Co2FeSi (Fm-3m), +3% uniaxial strain along [111], other dimensions held by DFT-PBEsol -> magnetic moment per atom 1.32 Bohr magnetons per atom [measured: unstrained Co2FeSi (L2_1, Fm-3m): saturation moment per atom = 1.477 μB (10.2 K)]
V2TiTa2C5 (R3m) by SevenNet-l3i5 (machine-learned potential) -> B_0 292 GPa